Within ωB97M-V/SMD//B3LYP-D4, the intermediate in the aqueous oxidation of the Si-H bond of SiH(SiH3)2-H (a cluster model of silicon) by HO2⁻ (6 further explicit waters, etchant at 1 mol/L, multistep oxidation; at this point: adduct) is found to have a Si-H Wiberg bond order (bond to the leaving group) of 0.89, an intrinsic atomic orbital charge on the central Si of 0.37 e, an intrinsic atomic orbital charge on the leaving H of -0.16 e and a Si-O Wiberg bond order (new bond) of 0.31. Within ωB97M-V/SMD//B3LYP-D4, the first intermediate in the aqueous cleavage of the Si-H bond of SiH2(GeH3)-H (a cluster model of SiGe) by OH⁻ with N(CH3)4⁺ (3 further explicit waters, etchant at 1 mol/L, its parts already together, associative path; at this point: adduct) is found to have a Si-H Wiberg bond order (bond to the leaving group) of 0.91, an intrinsic atomic orbital charge on the central Si of 0.82 e, an intrinsic atomic orbital charge on the leaving H of -0.17 e and a Si-O Wiberg bond order (new bond) of 0.52.